With transition-state theory on r2SCAN+rVV10, we obtain for the reaction MoF5* + H2 → MoHF4* + HF on amorphous WO3 with 4.1 OH per nm² (a model of tungsten's native oxide), carrying the product of MoF6 → MoF5* + F* (1.46 nm² cell, gas at 10 Pa) (remark: not checked against measurements; a higher saddle may lie on the way; an unconfirmed saddle; one patch of a glass that a learned potential made; the precursor's own reaction is doubtful) an Arrhenius activation energy referenced to the adsorbed state at 250 °C of 1.59 eV, a log10 of the pre-exponential factor for the reaction from the adsorbed state in s⁻¹ at 250 °C of 10.6, a log10 of the rate constant from the adsorbed state in s⁻¹ at 250 °C of -4.8 and a log10 of the reactive sticking coefficient at 250 °C of -17.9. Calculations on the reaction AlEt3 → C6H14Al* + H* (by C-H scission; AlEt3 = triethylaluminium) at a full inhibitor layer of aniline (bound by aniline → C6H6N* + ½ H2; 5.4 per nm²), less one molecule per cell, on bare Cu(111) (1.48 nm² cell, gas at 10 Pa) with transition-state theory on rev-vdW-DF2//r2SCAN+rVV10 (remark: not checked against measurements; with estimated vibrations) yield an Arrhenius activation energy referenced to the adsorbed state at 250 °C of 1.11 eV, a log10 of the rate constant from the adsorbed state in s⁻¹ at 250 °C of 1.8, a log10(k_rev/s⁻¹) at 250 °C of 11.1 and a log10 of the reactive sticking coefficient at 250 °C of -10.7. With transition-state theory on HSE06-D3(BJ)//r2SCAN+rVV10, we obtain for the reaction [C4H9S]* + MoO2Cl2 → Cl* + [C4H9S]MoO2Cl at a full inhibitor layer of butanethiol (bound by BuSH + NH2* → C4H9S* + NH3; 3.4 per nm²) on Si(100)-2×1 fully covered by H–Si–Si–NH₂ dimers with the same orientation along the row (supercell area 1.18 nm², p_gas = 10 Pa) (remark: not checked against measurements; an unconfirmed saddle; with estimated vibrations) an Arrhenius activation energy referenced to the adsorbed state at 400 °C of 1.15 eV, a log10 of the rate constant from the adsorbed state in s⁻¹ at 400 °C of 1.7, a log10(k_rev/s⁻¹) at 400 °C of 3.1 and a log10 of the reactive sticking coefficient at 400 °C of -12.0. With transition-state theory on r2SCAN+rVV10, we obtain for the reaction MoCl5 → MoCl4* + Cl* at a full inhibitor layer of acetone (bound by acetone → C3H5O* + ½ H2; 4.7 per nm²), less one molecule per cell, on pristine W(110) (supercell area 1.48 nm², p_gas = 10 Pa) (remark: not checked against measurements; the inhibitors move aside, over an unknown barrier; with estimated vibrations) an Arrhenius activation energy referenced to the adsorbed state at 400 °C of 0.49 eV, a log10 of the pre-exponential factor for the reaction from the adsorbed state in s⁻¹ at 400 °C of 13.2, a log10 of the rate constant from the adsorbed state in s⁻¹ at 400 °C of 9.6, a log10(k_rev/s⁻¹) at 400 °C of 12.0 and a log10(r_fwd / s⁻¹) per site at 400 °C, reverse reaction neglected of 4.1. Calculations on the reaction O-H* + HfCl4 → O-HfCl3* + HCl at a full inhibitor layer of bis(dimethylamino)dimethylsilane (bound by SiMe2(NMe2)2 + H* → SiC4H12N* + C2H7N; 2.0 per nm²) on amorphous MoO₃ with 4.1 OH/nm² (model of the native oxide on Mo) (supercell area 1.46 nm², p_gas = 10 Pa) with transition-state theory on rev-vdW-DF2//r2SCAN+rVV10 (remark: not checked against measurements; from a constrained structure, not a true saddle; one patch of a glass that a learned potential made; the products lie above the transition state; the top may be a constrained point on the way into the layer; with estimated vibrations) yield an Arrhenius activation energy referenced to the adsorbed state at 250 °C of 0.28 eV, a log10 of the rate constant from the adsorbed state in s⁻¹ at 250 °C of 10.4 and a log10 of the reactive sticking coefficient at 250 °C of -0.8. Calculations on the reaction C2H5O* + H2 → EtOH + H* at a full inhibitor layer of ethanol (bound by EtOH → C2H5O* + ½ H2; 5.4 per nm²) on pristine Co(0001) (supercell area 1.47 nm², p_gas = 10 Pa) with transition-state theory on r2SCAN+rVV10 (remark: this method missed its lab check on layers' densities and losses; a bond of the adsorbed molecule is much longer than in the gas) yield an Arrhenius activation energy referenced to the adsorbed state at 250 °C of 0.53 eV, a log10 of the pre-exponential factor for the reaction from the adsorbed state in s⁻¹ at 250 °C of 13.0 and a log10 of the rate constant from the adsorbed state in s⁻¹ at 250 °C of 7.9. With transition-state theory on r2SCAN+rVV10, we obtain for the reaction O-H* + HfCp(NMe2)3 → O-Hf(C5H5)(NMe2)2* + HNMe2 (HfCp(NMe2)3 = (cyclopentadienyl)tris(dimethylamido)hafnium) at a full inhibitor layer of 1-hexyne (bound by BuCCH + OH* → C6H9* + H2O; 5.0 per nm²), less one molecule per cell, on a-HfO₂ with an OH site density of 6.7 sites/nm² (supercell area 1.19 nm², p_gas = 10 Pa) (remark: not checked against measurements; from a constrained structure, not a true saddle; one patch of a glass that a learned potential made; with estimated vibrations) an Arrhenius activation energy referenced to the adsorbed state at 250 °C of 3.45 eV, a log10 of the pre-exponential factor for the reaction from the adsorbed state in s⁻¹ at 250 °C of 8.1, a log10 of the rate constant from the adsorbed state in s⁻¹ at 250 °C of -25.1 and a log10 of the reactive sticking coefficient at 250 °C of -36.9. Calculations on the reaction [C6H5N]H* + MoO2(acac)2 → [C6H5N]MoO2(acac)* + Hacac (MoO2(acac)2 = bis(acetylacetonato)dioxomolybdenum) at a full inhibitor layer of aniline (bound by aniline + OH* → C6H6N* + H2O; 4.5 per nm²), less one molecule per cell, on a-Al₂O₃ with an OH site density of 7.2 sites/nm² (supercell area 1.11 nm², p_gas = 10 Pa) with transition-state theory on r2SCAN+rVV10 (remark: not checked against measurements; crowded by its periodic images; one patch of a glass that a learned potential made; the slab has a lower form; with estimated vibrations) yield an Arrhenius activation energy referenced to the adsorbed state at 250 °C of 1.47 eV, a log10 of the pre-exponential factor for the reaction from the adsorbed state in s⁻¹ at 250 °C of 10.3 and a log10 of the rate constant from the adsorbed state in s⁻¹ at 250 °C of -3.8. Calculations on the reaction Si-H* + Ru(EtCp)2 → Si-Ru(EtCp)* + EtCpH (Ru(EtCp)2 = bis(ethylcyclopentadienyl)ruthenium) on β-Si₃N₄(0001) surface terminated with 6.0 Si-H and 6.0 NH groups per nm² (supercell area 1.50 nm², p_gas = 10 Pa) with transition-state theory on rev-vdW-DF2//r2SCAN+rVV10 (remark: this method missed its lab check on sticking probabilities) yield an Arrhenius activation energy referenced to the adsorbed state at 250 °C of 2.52 eV, a log10 of the rate constant from the adsorbed state in s⁻¹ at 250 °C of -11.8, a log10(k_rev/s⁻¹) at 250 °C of 8.8 and a log10 of the reactive sticking coefficient at 250 °C of -23.6. Calculations on the reaction O-H* + Ir(MeCp)(chd) → O-Ir(chd)* + MeCpH (Ir(MeCp)(chd) = (1,3-cyclohexadiene)(methylcyclopentadienyl)iridium) on methylated amorphous SiO₂ with 2.8 Si-CH₃/nm² and 1.4 OH/nm² (model of SiOCH) (supercell area 1.45 nm², p_gas = 10 Pa) with transition-state theory on rev-vdW-DF2//r2SCAN+rVV10 (remark: this method missed its lab check on sticking probabilities; one patch of a glass that a learned potential made; the slab may have a lower form) yield an Arrhenius activation energy referenced to the adsorbed state at 250 °C of 1.33 eV, a log10 of the rate constant from the adsorbed state in s⁻¹ at 250 °C of -0.1, a log10(k_rev/s⁻¹) at 250 °C of 7.4 and a log10 of the reactive sticking coefficient at 250 °C of -12.7. With transition-state theory on optB88-vdW//r2SCAN+rVV10, we obtain for the reaction HfCp2Cl2 → Hf(C5H5)2Cl* + Cl* (HfCp2Cl2 = dichlorobis(cyclopentadienyl)hafnium) on bare TaN(100), cubic phase, distorted (supercell area 1.54 nm², p_gas = 10 Pa) (remark: r2SCAN+rVV10 missed its lab check on sticking probabilities; a structure isn't fully relaxed; its electronic state is in doubt; the ideal slab's distortion is peculiar to this cell) an Arrhenius activation energy referenced to the adsorbed state at 250 °C of 0.31 eV, a log10 of the rate constant from the adsorbed state in s⁻¹ at 250 °C of 9.6, a log10(k_rev/s⁻¹) at 250 °C of 7.9 and a log10(r_fwd / s⁻¹) per site at 250 °C, reverse reaction neglected of 4.1. Calculations on the reaction Mo(CO)6 → Mo(CO)5* + CO* at a full inhibitor layer of butanethiol (bound by BuSH → C4H9S* + ½ H2; 5.9 per nm²), less one molecule per cell, on bare Mo(110) (1.54 nm² cell, gas at 10 Pa) with transition-state theory on rev-vdW-DF2//r2SCAN+rVV10 (remark: not checked against measurements; from a constrained structure, not a true saddle; the inhibitors move aside, over an unknown barrier; the top may be a constrained point on the way into the layer; the top of the way in, as none of the reaction's own was located; with estimated vibrations) yield an Arrhenius activation energy referenced to the adsorbed state at 250 °C of 1.71 eV, a log10 of the rate constant from the adsorbed state in s⁻¹ at 250 °C of -4.4, a log10(k_rev/s⁻¹) at 250 °C of -11.7 and a log10 of the reactive sticking coefficient at 250 °C of -19.4. With transition-state theory on optB88-vdW//r2SCAN+rVV10, we obtain for the reaction HfCp(NMe2)3 → C11H22HfN3* + H* (by C-H scission; HfCp(NMe2)3 = (cyclopentadienyl)tris(dimethylamido)hafnium) at a full inhibitor layer of benzenethiol (bound by PhSH → C6H5S* + ½ H2; 1.9 per nm²) on bare Ru(0001) (1.57 nm² cell, gas at 10 Pa) (remark: not checked against measurements; the inhibitors move aside, over an unknown barrier; with estimated vibrations) an Arrhenius activation energy referenced to the adsorbed state at 250 °C of 1.06 eV, a log10 of the rate constant from the adsorbed state in s⁻¹ at 250 °C of -1.9, a log10(k_rev/s⁻¹) at 250 °C of 7.3 and a log10 of the reactive sticking coefficient at 250 °C of -12.2. Calculations on the reaction Ru(cymene)(chd) → Ru(chd)* + cymene* (Ru(cymene)(chd) = (1,3-cyclohexadiene)(p-cymene)ruthenium) on pristine Pt(111) (supercell area 1.07 nm², p_gas = 10 Pa) with transition-state theory on rev-vdW-DF2//r2SCAN+rVV10 (remark: this method missed its lab check on sticking probabilities; crowded by its periodic images; from a constrained structure, not a true saddle; its electronic state is in doubt; the adsorbed molecule has a nearly broken bond; with estimated vibrations) yield an Arrhenius activation energy referenced to the adsorbed state at 250 °C of 0.60 eV, a log10 of the rate constant from the adsorbed state in s⁻¹ at 250 °C of 6.8 and a log10(r_fwd / s⁻¹) per site at 250 °C, reverse reaction neglected of 4.1. Calculations on the reaction O-H* + Ru(EtCp)2 → O-Ru(EtCp)* + EtCpH (Ru(EtCp)2 = bis(ethylcyclopentadienyl)ruthenium) at a full inhibitor layer of (dimethylamino)trimethylsilane (bound by SiMe3(NMe2) + H* → SiC3H9* + C2H7N; 2.5 per nm²), less one molecule per cell, on a-Si₂N₂O with NH₂, OH and NH surface densities of 1.7, 3.4 and 3.4 nm⁻² (supercell area 1.18 nm², p_gas = 10 Pa) with transition-state theory on rev-vdW-DF2//r2SCAN+rVV10 (remark: not checked against measurements; its edge-sharing tetrahedra may be unusually reactive; one patch of a glass that a learned potential made; the slab has a lower form; with estimated vibrations) yield an Arrhenius activation energy referenced to the adsorbed state at 250 °C of 2.60 eV, a log10 of the rate constant from the adsorbed state in s⁻¹ at 250 °C of -12.2, a log10(k_rev/s⁻¹) at 250 °C of 9.7 and a log10 of the reactive sticking coefficient at 250 °C of -25.3. Calculations on the reaction C5HF6O2* + H2 → Hhfac + H* at a full inhibitor layer of hexafluoroacetylacetone (enol) (bound by Hhfac → C5HO2F6* + ½ H2; 2.8 per nm²) on clean TiN (100) facet (supercell area 1.78 nm², p_gas = 10 Pa) with transition-state theory on r2SCAN+rVV10 (remark: this method missed its lab check on layers' densities and losses; a higher saddle may lie on the way; an unconfirmed saddle; an upper limit; its electronic state is in doubt) yield an Arrhenius activation energy referenced to the adsorbed state at 250 °C of 1.62 eV, a log10 of the pre-exponential factor for the reaction from the adsorbed state in s⁻¹ at 250 °C of 12.1, a log10 of the rate constant from the adsorbed state in s⁻¹ at 250 °C of -3.5 and a log10 of the reactive sticking coefficient at 250 °C of -22.9.